Computed values

When MgAs$_{2}$O$_{6}$ (P$\bar{3}$1m) (temperature: 300) is calculated with Boltzmann equation in r2SCAN, the mean lattice thermal conductivity at 300 K by the Boltzmann equation in r2SCAN is 19.58 W/(m K), the lattice thermal conductivity in its worst direction at 300 K by the Boltzmann equation in r2SCAN is 9.35 W/(m K), the ratio of the best direction's lattice thermal conductivity to the worst's at 300 K by the Boltzmann equation in r2SCAN is 2.64, the mean width of the phonons, as a share of their frequency, at 300 K by the Boltzmann equation in r2SCAN is 0.90 % and the share of the lattice thermal conductivity that is tunnelling between modes at 300 K by the Boltzmann equation in r2SCAN is 1.46 %. We ran r²SCAN on Sr$_{6}$Sn$_{2}$NH (111) (Fm$\bar{3}$m) (remark: may be polar) and found that its surface energy is 0.70 J/m2. We ran r²SCAN on PbGdFeTiO$_{6}$ (P2$_{1}$) and found that its bulk modulus is 152 GPa. When LiSc2CoC4 (Immm) is calculated with r²SCAN, the net magnetic moment is 0.00 μB/atom.